{"formula": "orthorhombic As₂CoCr (100)", "sg": "Pmn2₁", "case": "t_film = 3.5 Å", "xc": "LDA", "work function [eV]": 5.26}
{"formula": "TiAl3", "sg": "I4/mmm", "case": "Nb substituting for Al (site 3 of 5), 4.17% Nb", "xc": "r2SCAN", "density of states N(E) averaged over approximately E_F ± 0.4 eV [states/eV per atom]": 0.392}